r2SCAN+rVV10 gives Fr3As2Br9 (P-3m1) a formation energy from the elements of -1.22 eV/atom.